First-principles data

Compound	Symmetry	Theory	Cell volume per atom [Å^3/atom]
Ti2RuAl	P3m1	PET-MAD-S 1.6 (machine-learned potential)	15.9